Computed values

| compound | space group | method | nearest neighbours (Cr–Cr) [Å] | nearest neighbours (Cr–Ir) [Å] |
|---|---|---|---|---|
| cubic Cr<sub>2</sub>Ir | #227 | r2SCAN | 2.34 | 2.75 |